GaNiO$_{4}$Rh (P4$_{1}$22); r2SCAN+U; electron eff. mass (ab plane) 0.57 mₑ; electron effective mass along the c axis 2.4 mₑ
CaGeIrO5 (C2/c); r²SCAN; electron effective mass along the c axis 0.17 mₑ; electron effective mass m$_{e}$* along the b direction 9.6 mₑ; effective electron mass along a* 13 mₑ